With r²SCAN, we obtain for a substitutional Mg impurity at the Be site (Mg(Be)) in wurtzite BeO (q = -2) a displacement of Mg from the lattice site of 0.16 Å. With r²SCAN, we obtain for a substitutional Mg impurity at the Zn site (Mg(Zn)) in zinc-blende SeZn (F-43m) (uncharged) a displacement of Mg from the lattice site of 0.00 Å.